Simulation summary

V_O near the a-SiO₂/a-InGaZnO₄ interface, model 2, 5.4 Å into the amorphous SiO2 from interface 1, total charge 0, reaction: Si-Si + a free H atom → Si• + H-Si, or a bridge of H; HSE06 (remark: one path at one site in one model; not checked against measurements); energy of the final state relative to the neutral site alone and a free H atom -0.86 eV